Formula & Space group & Case & Method & Surface energy [J m⁻²] & experiment \\
\hline
CrN(011) & Immm & terminated by half a plane of Cr, with N beneath & r2SCAN meta-GGA & 3.19 & - \\
half-Heusler ScPtBi(100) & - & terminated by half a plane of Pt, with ScBi beneath & r2SCAN meta-GGA & 1.18 & - \\
BaMnGe(001) & P4/nmm & Ba-terminated, with Ge beneath & r2SCAN meta-GGA & 0.20 & - \\
SiO2(100) & P2_1/c & O-terminated, with Si beneath & r2SCAN meta-GGA & 2.25 & SiO2 (phase not stated): mean surface energy 0.287 J/m² \\